DFT results

Task: estimate the r²SCAN ΔSCF on r²SCAN+rVV10 geometries result for a surface O atom (bonded to H and Si, and to Ga of the adsorbate; level with the adsorbate-free surface's top heavy atom) beside the adsorbed product of the step Ga-O-H* + HfCl4 → Ga-O-HfCl3* + HCl (earlier: GaMe3 binds at O-H and loses Me as CH4, then H2O replaces the grafted group's Me with OH, releasing CH4 (twice)) on α-cristobalite SiO2 (101) with silanol number αOH = 4.9 nm⁻² (single silanols) (surface concentration Γ = 0.61 nm⁻²) (remark: its lab check passed, but had no case like this; the product may have lower forms).
Answer: O 1s core-electron binding energy (CEBE) from the adsorbate-free substrate's vacuum level on a scale anchored to one measured line 539.93 eV, binding energy offset of the oxygen 1s photoemission peak from the substrate's own peak 1.96 eV, initial-state O 1s chemical shift referenced to the substrate signal 1.76 eV and relaxation contribution to the O 1s chemical shift with respect to the substrate peak 0.20 eV